First-principles data

CdI2-type zirconium diselenide by PBEsol with ACBN0's U's -> computed electronic band gap from the ACBN0 pseudohybrid functional 0.55 eV; vs measured: band gap 1.2 eV
VIn2Se4 in #164 by PBEsol with ACBN0's U's -> computed electronic band gap from the ACBN0 pseudohybrid functional 0.71 eV